At the HSE06 level, Ti on Hf's site in monoclinic HfO2 in P21/c (net spin 1 μB at charge -1 and 2 μB at charge -2) (remark: such energies were too low in their lab check) shows a vertical excitation energy from the defect level to the CBM, initial charge state -2 of 1.32 eV.